scalar-relativistic ωB97M-V run on an isolated pair of neutral O and W atoms, lowest electronic state found, relative to the separate atoms (remark: not checked against measurements; lacks spin-orbit coupling, which matters here) finished: interaction energy (1.4 Å apart) = -3.924 eV, interaction energy (1.5 Å apart) = -6.209 eV
r2SCAN-D4//ωB97X-D3(BJ) run on gas-phase dissociative ionization e⁻ + Si(CH2Ph)Cl3 → SiCl3 + CH2Ph⁺ + 2 e⁻ (remark: not checked against measurements) finished: thermochemical threshold energy at 0 K = 10.44 eV